Calculated properties

crystal; case; method; remark; result
clean Si0.5Ge0.5(100)-p(2×2) with buckled dimers; "surface Ge atom (bonded to Si and 2 Ge, and to Hf of the adsorbate; 0.2 Å below the adsorbate-free surface's top heavy atom) beside intact adsorbed HfCp(NMe2)3, adsorbed at an areal density of 0.82/nm²"; HSE06 ΔSCF on r2SCAN+rVV10 geometries; "its lab check passed, but had no case like this; one random arrangement of the alloy; partly dissociated, with a bond stretched by over 18%; a 3p hole stands in for the 3d one; at best metastable, as a reacted form is lower"; "core-level Ge 3d5/2 binding energy (from the vacuum level of the adsorbate-free surface, calibrated to one measured line) 33.59 eV; core-level Ge 3d5/2 binding-energy shift (relative to the substrate's own line) -0.35 eV"
H–Ge(100)(2×1) with one Ge–H bond per dimer atom; "surface Ge atom (bonded to H and 2 Ge, and to F of the adsorbate; level with the adsorbate-free surface's top heavy atom; one of 2 alike) beside reacted ClF3 (split into ClF (on H) and 2 × F (on Ge)), adsorbed at an areal density of 0.78/nm²"; r2SCAN ΔSCF on r2SCAN+rVV10 geometries; "a 3p hole stands in for the 3d one; other products may be lower"; "core-level Ge 3d5/2 binding energy (from the vacuum level of the adsorbate-free surface, calibrated to one measured line) 34.70 eV; core-level Ge 3d5/2 binding-energy shift (relative to the substrate's own line) 1.05 eV; initial-state part of the Ge 3d5/2 shift (relative to the substrate's own line) 0.51 eV; final-state (screening) part of the Ge 3d5/2 shift (relative to the substrate's own line) 0.54 eV"